Simulation summary

When CsNa6Au2 in R-3m is calculated with r2SCAN+rVV10, the weighted surface energy of the Wulff shape is 0.24 J/m2, the dominant facet family's share of the equilibrium crystal shape (ECS) area is 31 %, the flatness of the equilibrium crystal shape is 1.24, the elongation of the equilibrium crystal shape is 1, the Wulff shape sphericity Ψ is 0.92 and the nanoparticle formation energy (size 5 nm) is -0.034 eV atom⁻¹.
When Ni5Fe7 in P4/mmm is calculated with r2SCAN meta-GGA, the weighted surface energy of the Wulff shape is 2.43 J/m2, the flatness of the equilibrium crystal shape is 1, the elongation of the equilibrium crystal shape is 1.03, the Wulff shape sphericity Ψ is 0.93 and the nanoparticle formation energy (size 5 nm) is 0.143 eV atom⁻¹.
When Bi2La2Ca in I4/mmm is calculated with r2SCAN+rVV10, the weighted surface energy of the Wulff shape is 0.72 J/m2, the flatness of the equilibrium crystal shape is 1, the elongation of the equilibrium crystal shape is 1.03 and the nanoparticle formation energy (size 5 nm) is -0.838 eV atom⁻¹.
We ran r2SCAN+rVV10 on Hf2AlSi2 in P4/mbm and found that its weighted surface energy of the Wulff shape is 1.61 J/m2, its flatness of the equilibrium crystal shape is 1, its elongation of the equilibrium crystal shape is 1.16, its Wulff shape sphericity Ψ is 0.95 and its nanoparticle formation energy (size 5 nm) is -0.383 eV atom⁻¹.
We ran r2SCAN meta-GGA on GaNiLa2Si2 in Pmm2 and found that its weighted surface energy of the Wulff shape is 1.13 J/m2, its flatness of the equilibrium crystal shape is 1.024, its elongation of the equilibrium crystal shape is 1.04, its Wulff shape sphericity Ψ is 0.91 and its nanoparticle formation energy (size 5 nm) is -0.614 eV atom⁻¹.
When Sc5HfN5 in Cm is calculated with r2SCAN meta-GGA, the weighted surface energy of the Wulff shape is 1.477 J/m2, the dominant facet family's share of the equilibrium crystal shape (ECS) area is 67 %, the flatness of the equilibrium crystal shape is 1, the elongation of the equilibrium crystal shape is 1.01, the Wulff shape sphericity Ψ is 0.81 and the nanoparticle formation energy (size 5 nm) is -1.814 eV atom⁻¹.
When Ga2Ti in I41/amd is calculated with DFT (PBEsol), the weighted surface energy of the Wulff shape is 1.42 J/m2, the flatness of the equilibrium crystal shape is 1.09, the elongation of the equilibrium crystal shape is 1 and the nanoparticle formation energy (size 5 nm) is -0.324 eV atom⁻¹.
When cubic magnesium peroxide (face: (1 1 1)) is calculated with r2SCAN meta-GGA, the weighted surface energy of the Wulff shape is 1.05 J/m2, the dominant facet family's share of the equilibrium crystal shape (ECS) area is 100 %, the flatness of the equilibrium crystal shape is 1, the elongation of the equilibrium crystal shape is 1, the Wulff shape sphericity Ψ is 0.806 and the nanoparticle formation energy (size 5 nm) is -1.798 eV atom⁻¹.
When Zr3ScSb2 in P4/nmm is calculated with r2SCAN meta-GGA, the weighted surface energy of the Wulff shape is 1.16 J/m2, the dominant facet family's share of the equilibrium crystal shape (ECS) area is 43 %, the flatness of the equilibrium crystal shape is 1.389, the elongation of the equilibrium crystal shape is 1, the Wulff shape sphericity Ψ is 0.90 and the nanoparticle formation energy (size 5 nm) is -0.572 eV atom⁻¹.
We ran r2SCAN+rVV10 on In3Te2Se2 in P-3m1 and found that its weighted surface energy of the Wulff shape is 0.238 J/m2, its dominant facet family's share of the equilibrium crystal shape (ECS) area is 59 %, its flatness of the equilibrium crystal shape is 2.94, its elongation of the equilibrium crystal shape is 1, its Wulff shape sphericity Ψ is 0.75 and its nanoparticle formation energy (size 5 nm) is -0.441 eV atom⁻¹.
When FeZrP in Pnma is calculated with DFT (PBEsol), the weighted surface energy of the Wulff shape is 2.35 J/m2, the dominant facet family's share of the equilibrium crystal shape (ECS) area is 25.8 %, the flatness of the equilibrium crystal shape is 1.02, the elongation of the equilibrium crystal shape is 1.09, the Wulff shape sphericity Ψ is 0.96 and the nanoparticle formation energy (size 5 nm) is -0.943 eV atom⁻¹.
When Co2FeMn in P4/mmm (face: (0 0 1)) is calculated with r2SCAN meta-GGA, the weighted surface energy of the Wulff shape is 2.67 J/m2, the flatness of the equilibrium crystal shape is 1, the elongation of the equilibrium crystal shape is 1.02, the Wulff shape sphericity Ψ is 0.98, the nanoparticle formation energy (size 5 nm) is 0.032 eV atom⁻¹ and the {001} Wulff area fraction is 5 %.
We ran DFT (PBEsol) on Mo2Ga2C in P63/mmc and found that its weighted surface energy of the Wulff shape is 1.83 J/m2, its dominant facet family's share of the equilibrium crystal shape (ECS) area is 42 %, its flatness of the equilibrium crystal shape is 1, its elongation of the equilibrium crystal shape is 1.09, its Wulff shape sphericity Ψ is 0.90 and its nanoparticle formation energy (size 5 nm) is 0.017 eV atom⁻¹.
When Sn2La in Cmcm is calculated with r2SCAN+rVV10 (remark: with most of the surface rearranged), the weighted surface energy of the Wulff shape is 0.84 J/m2, the dominant facet family's share of the equilibrium crystal shape (ECS) area is 25 %, the flatness of the equilibrium crystal shape is 1.007, the elongation of the equilibrium crystal shape is 1.04, the Wulff shape sphericity Ψ is 0.97 and the nanoparticle formation energy (size 5 nm) is -0.540 eV atom⁻¹.
When Zn3Fe5 in Cmmm is calculated with r2SCAN meta-GGA, the weighted surface energy of the Wulff shape is 1.236 J/m2, the dominant facet family's share of the equilibrium crystal shape (ECS) area is 51 %, the flatness of the equilibrium crystal shape is 2.11, the elongation of the equilibrium crystal shape is 1.01, the Wulff shape sphericity Ψ is 0.82 and the nanoparticle formation energy (size 5 nm) is 0.157 eV atom⁻¹.
We ran r2SCAN meta-GGA on YPdPb in F-43m and found that its weighted surface energy of the Wulff shape is 1.081 J/m2, its flatness of the equilibrium crystal shape is 1, its elongation of the equilibrium crystal shape is 1, its Wulff shape sphericity Ψ is 0.97 and its nanoparticle formation energy (size 5 nm) is -0.581 eV atom⁻¹.
We ran r2SCAN meta-GGA on In2CuSc in Cmcm and found that its weighted surface energy of the Wulff shape is 0.94 J/m2, its dominant facet family's share of the equilibrium crystal shape (ECS) area is 26 %, its flatness of the equilibrium crystal shape is 1.16, its elongation of the equilibrium crystal shape is 1.07, its Wulff shape sphericity Ψ is 0.94 and its nanoparticle formation energy (size 5 nm) is -0.181 eV atom⁻¹.
We ran r2SCAN+rVV10 on TiTa4S10 in C2/m and found that its weighted surface energy of the Wulff shape is 0.37 J/m2, its dominant facet family's share of the equilibrium crystal shape (ECS) area is 56 %, its flatness of the equilibrium crystal shape is 2.85, its elongation of the equilibrium crystal shape is 1.01, its Wulff shape sphericity Ψ is 0.76 and its nanoparticle formation energy (size 5 nm) is -1.189 eV atom⁻¹.
We ran r2SCAN meta-GGA on YZr2N3 in C2/m and found that its weighted surface energy of the Wulff shape is 1.447 J/m2, its flatness of the equilibrium crystal shape is 1, its elongation of the equilibrium crystal shape is 1, its Wulff shape sphericity Ψ is 0.81 and its nanoparticle formation energy (size 5 nm) is -1.778 eV atom⁻¹.
When MgSc2 in Cmcm is calculated with DFT (PBEsol), the weighted surface energy of the Wulff shape is 1.18 J/m2, the dominant facet family's share of the equilibrium crystal shape (ECS) area is 28 %, the flatness of the equilibrium crystal shape is 1.141, the elongation of the equilibrium crystal shape is 1.03, the Wulff shape sphericity Ψ is 0.96 and the nanoparticle formation energy (size 5 nm) is 0.184 eV atom⁻¹.
When Sc2SiTe in I41/amd is calculated with r2SCAN+rVV10, the weighted surface energy of the Wulff shape is 0.786 J/m2, the dominant facet family's share of the equilibrium crystal shape (ECS) area is 45 %, the flatness of the equilibrium crystal shape is 1, the elongation of the equilibrium crystal shape is 1.16, the Wulff shape sphericity Ψ is 0.87 and the nanoparticle formation energy (size 5 nm) is -0.876 eV atom⁻¹.
We ran DFT (PBEsol) on CuTi2Sb3 in P-4m2 and found that its weighted surface energy of the Wulff shape is 1.06 J/m2, its dominant facet family's share of the equilibrium crystal shape (ECS) area is 29 %, its flatness of the equilibrium crystal shape is 1.253, its elongation of the equilibrium crystal shape is 1, its Wulff shape sphericity Ψ is 0.92 and its nanoparticle formation energy (size 5 nm) is -0.186 eV atom⁻¹.
When Re3Ta5 in P4/mmm is calculated with r2SCAN+rVV10, the weighted surface energy of the Wulff shape is 3.72 J/m2, the flatness of the equilibrium crystal shape is 1.02, the elongation of the equilibrium crystal shape is 1, the Wulff shape sphericity Ψ is 0.96 and the nanoparticle formation energy (size 5 nm) is 0.038 eV atom⁻¹.
When Sc5Ge2Sb2 in Cmce is calculated with r2SCAN+rVV10, the weighted surface energy of the Wulff shape is 1.20 J/m2, the dominant facet family's share of the equilibrium crystal shape (ECS) area is 31 %, the flatness of the equilibrium crystal shape is 1.32, the elongation of the equilibrium crystal shape is 1.02, the Wulff shape sphericity Ψ is 0.93 and the nanoparticle formation energy (size 5 nm) is -0.836 eV atom⁻¹.